Calculated properties

Compound & Symmetry & System & Method & Remark & Result \\
\hline
B20 nickel monosilicide & No. 198 & Co on the Ni site (CoNi), 1 in 16 & rMS-RPBEl & doubtful: the average over energy may be far from the value at the Fermi level itself, and can even change the other way & N(E) within ~0.4 eV of E$_{F}$ 0.331 states/eV per atom \\
NiHg4 & Im-3m & - & DFT-HSE06 & - & N(E) within ~0.4 eV of E$_{F}$ 0.231 states/eV per atom \\
BaCa2Mg2In2 & R-3m & - & DFT-r2SCAN & - & N(E) within ~0.4 eV of E$_{F}$ 0.506 states/eV per atom \\
auricupride (Cu$_{3}$Au) & - & Nb on the Cu site (NbCu), 1 in 24 & DFT-HSE06 & - & N(E) within ~0.4 eV of E$_{F}$ 0.309 states/eV per atom \\
Au$_{4}$AgCu$_{2}$Sn$_{5}$ intermetallic & No. 156 & Zn on the Au site (ZnAu) (site 2 of 4), 1 in 12 & DFT-HSE06 & - & N(E) within ~0.4 eV of E$_{F}$ 0.332 states/eV per atom \\
Pd$_{8}$AuZn$_{2}$ intermetallic & No. 12 & - & DFT-HSE06 & - & N(E) within ~0.4 eV of E$_{F}$ 0.490 states/eV per atom \\
silver arsenate & No. 218 & - & HSEsol & - & N(E) within ~0.4 eV of E$_{F}$ 0.004 states/eV per atom \\
MgSc$_{2}$In intermetallic & No. 225 & neutral Mg on the Sc site (MgSc), 32-atom cell & HISS & - & N(E) within ~0.4 eV of E$_{F}$ 0.565 states/eV per atom \\
Y$_{8}$PSe$_{4}$S$_{3}$ & No. 166 & - & DFT-HSE06 & - & N(E) within ~0.4 eV of E$_{F}$ 0.323 states/eV per atom \\
RbCuTe3 & C2/c & Pd substituting for Cu, 1 in 6 & r²SCAN+SOC & - & N(E) within ~0.4 eV of E$_{F}$ 0.356 states/eV per atom \\
Sr3Ag11 & C2/m & Y substituting for Sr (16-fold site), 1 in 6 & rMS-RPBEl & - & N(E) within ~0.4 eV of E$_{F}$ 0.365 states/eV per atom \\
LaY$_{2}$Fe$_{9}$ intermetallic & No. 166 & - & SCAN+rVV10 & - & N(E) within ~0.4 eV of E$_{F}$ 0.824 states/eV per atom; degree of spin polarisation around E$_{F}$ -55.02 %; maximum local spin moment 2.563 Bohr magnetons \\